With r2SCAN+rVV10, we obtain for a free-standing Hf0.5Zr0.5O2 slab (parent phase: antipolar orthorhombic Pbca, orientation: (100), cation layers: 6) (indices based on a 10.0 × 5.2 × 5.1 Å unit cell, alternating Hf/Zr layers, 1 extra O (peroxo) per 27 Å² on each side) (remark: not checked against measurements; rough) an energy of a triplet state above the singlet of 4.3 eV.